Calculated properties

| crystal | system | theory | remark | initial-state O 1s binding-energy shift (relative to its element's mean in the defect-free film) [eV] | initial-state O 1s binding-energy shift (relative to the same atom without the defect) [eV] |
|---|---|---|---|---|---|
| amorphous gallium-zinc oxide (2:1 Ga:Zn) | O atom (bonded to 2 Ga and 1 Zn; 3.16 Å from the defect) at interstitial H (charge -1; as a hydroxyl; nearest metals Ga at 2.5 Å, Zn at 2.5 Å, Zn at 2.5 Å, Ga at 3.0 Å and Ga at 3.0 Å) | r²SCAN | not checked against measurements; a learned potential made the glass; metals trap two of the electrons; includes a lasting rearrangement of the glass; without the cell's charged background, about 0.2 eV higher per unit of positive charge; with the core hole its sign may differ | 0.32 | -0.19 |
| a-InGaZnO₄ (low density, 5.24 g/cc) | O atom (bonded to 2 Ga and 1 Zn; 3.17 Å from the defect) at interstitial H (charge +1; as a hydroxyl; nearest metals Ga at 2.4 Å, In at 2.6 Å, Zn at 2.7 Å, Ga at 2.9 Å and Zn at 3.4 Å) | r²SCAN | not checked against measurements; a learned potential made the glass; without the cell's charged background, about 0.2 eV higher per unit of positive charge; with the core hole its sign may differ | 0.26 | 0.21 |
| amorphous In-Ga-Zn oxide (In:Ga:Zn = 3:2:1) | O atom (bonded to 2 In, 1 Ga and 1 Zn; to 2 In and 1 Ga without the defect; 3.01 Å from the defect) at an O vacancy holding one H (charge +1; as H on metal; the missing O was bonded to 1 In, 1 Ga and 1 Zn; nearest metals Ga at 1.8 Å, In at 2.1 Å, Zn at 2.3 Å, Ga at 3.1 Å and In at 3.7 Å) | r²SCAN | not checked against measurements; a learned potential made the glass; without the cell's charged background, about 0.2 eV higher per unit of positive charge; with the core hole its sign may differ | 0.03 | 0.21 |